First-principles data

At the RPBE//r²SCAN+rVV10 level, the etch step (*O)SiF(CH3)2 + HCl(g) → *OH + SiClF(CH3)2(g) (HCl breaking the last Si-O back bond) on hydroxylated α-cristobalite SiO2(101) (4.9 OH/nm², single silanols) (cell area 1.63 nm²) (remark: not checked against measurements) shows a pre-reaction adsorption energy (negative = favorable) of 0.00 eV, a reaction energy from separated reactants to separated products of 0.09 eV, a reaction energy from separated reactants to adsorbed products of 0.19 eV and an energy required to desorb the volatile reaction product of -0.10 eV.
At the HSE06 ΔSCF on r²SCAN+rVV10 geometries level, a surface Cu atom (bonded to H and O; 0.9 Å below the adsorbate-free surface's top heavy atom) beside reacted SiH2(NEt2)2 (split into C8H21N2Si (on Cu and O) and H (on Cu)) on clean Cu2O(111) slab (adsorbed at an areal density of 0.81/nm²) (remark: its lab check passed, but had no case like this; another termination may be more stable; the surface is metastable, as it has a lower form; includes a rearrangement of the slab; its calibration, in a metal, may not carry over; other products may be lower; less sure for a transition metal in a compound) shows an E_B(Cu 2p3/2) (adsorbate-free surface E_vac = 0, calibrated to one experimental line) of 938.02 eV.
According to r²SCAN on HSE06 geometries, the indium–lithium complex (In_Ga–Li_Ga) in beta-gallium sesquioxide (C2/m, monoclinic) (charge -1, spin 1/2, on the Ga site with 4 O at a mean 1.84 Å and the Ga site with 6 O at a mean 2.00 Å, about C1 symmetry, nucleus: Ga with 6 O at 1.92 to 2.07 Å, 1.98 Å from the atom with the most spin) (remark: the isotropic part lacks core polarization; in a test radical the isotropic part was over 25% off the all-electron value) has a Fermi contact term for ⁶⁹Ga of -71.8 MHz and a ⁶⁹Ga anisotropic hyperfine parameter b (A∥ = a + 2b) of -0.98 MHz.
At the RPBE//rev-vdW-DF2 level, H2 on H-precovered Ir(211) (9.1 H/nm²) (supercell area of 1.09 nm²) (remark: the same calculation in rev-vdW-DF2 missed its lab check on clean surfaces; an adsorbed state may be short-lived; it may split as it lands) shows a change in adsorption energy relative to the clean surface (positive = weaker binding) of 0.01 eV.
At the PBEsol ΔSCF on HSE06 geometries level, a C atom (bonded to 3 Si at 1.78 to 1.79 Å; 1.9 Å from the defect's centre; 6.4 Å into the 4H-SiC from the interface at the Si face (0001) of 4H-SiC) at a Si vacancy (charge -2; 5.8 Å into the 4H-SiC from the interface at the Si face (0001) of 4H-SiC) in a stack of SiO2 on the polar planes of SiC (4H polytype) (remark: atoms' shifts narrowly missed their lab check; one small model of the interface) shows a C 1s core-level shift (CLS) referenced to the same atom in the defect-free cell of -2.43 eV, an initial-state C 1s binding energy shift relative to the same atom in the defect-free structure of -2.25 eV and a ΔE_B^final(C 1s), screening term only, vs. the same atom without the defect of -0.18 eV.
At the optB86b-vdW level, a 0°-twist heterobilayer with SnS2 above GaS shifted laterally from AbbA BcA to AbbA CaB stacking (bottom-up stacking notation, uppercase anions, strained into a commensurate 1×1 cell) (remark: not checked against measurements; this method probably binds layers somewhat too strongly) shows an interlayer binding energy (in AbbA BcA stacking) of 19.39 meV/Å², a ΔE_slide from AbbA BcA stacking of 15.77 meV per unit cell, a sliding barrier per area (out of AbbA BcA stacking) of 1.384 meV/Å² and a sliding energy barrier from AbbA CaB stacking of 12.73 meV per unit cell.
According to r²SCAN+rVV10, a 2-atom Sn cluster on Mo(110), with half a layer of O in threefold hollows (2×1) (lowest flat-lying form) has a r_min(Sn-Sn) within the cluster of 3.09 Å, a shortest bond length to surface O of 2.31 Å, a total Bader charge of the cluster of 0.86 e, a cluster net spin magnetic moment from Hirshfeld analysis of 0.0 μ_B and a binding energy of the cluster to the surface, relative to the free cluster in the same frozen geometry (positive if bound) of 4.92 eV.
According to r²SCAN on r²SCAN+rVV10 geometries, a free-standing HfO2 slab (parent phase: polar orthorhombic Pca21, orientation: (111), cation layers: 6) (polar axis c, with 1 × (OH⁻ added on the positive face and H⁺ added on the negative face), doped with 1 Ti for Hf per 45 Å² cell, dopants in the outermost cation layer at the polarization's positive face) (remark: not checked against measurements; sensitive to the arrangement of H) has a vacuum-level step change ΔΔE_vac (doped minus undoped, positive minus negative side of the polarisation) of 0.02 eV.